Calculated properties

Task: estimate the DFT-HSE06 result for scheelite-type bismuth arsenate.
Answer: theoretical VBM–CBM gap 4.41 eV

Task: estimate the DFT-r2SCAN result for PdIn₂ in Fm3̄m.
Answer: net magnetization 0.00 μB/atom

Task: estimate the DFT-r2SCAN result for the (20-1) surface of Sc2SiO5 in C2/c.
Answer: surface energy γ 1.14 J m-2

Task: estimate the DFT-HSE06 result for GaSCl in P3̄m1.
Answer: theoretical Eg^dir 3.62 eV